DFT results

A surface Y atom (bonded to 5 O, and to F of the adsorbate; 1.2 Å below the adsorbate-free surface's top heavy atom) beside reacted hexafluoroacetylacetone (enol) (split into C5HF6O2 (on Y) and H (on O)) on (111)-oriented bixbyite Y2O3 with a bare surface (0.52 nm⁻² coverage) was studied in r2SCAN ΔSCF on r2SCAN+rVV10 geometries (remark: its lab check passed, but had no case like this; its calibration, in a metal, may not carry over; other products may be lower; less sure for a transition metal in a compound), where its Y 3d5/2 core-level binding energy (CLBE, from the surface's pre-adsorption vacuum level, aligned to one measured peak) equals 160.98 eV.